{"compound": "(21-31) twin boundary in hcp Ru with P solute", "system": "Ru substitutional site, 1.4 Å off the boundary plane, 1 solute/0.93 nm²", "method": "r2SCAN", "remark": "this method missed its lab check", "segregation energy relative to a substitutional site in bulk Ru (negative = favorable segregation) [eV]": -1.36}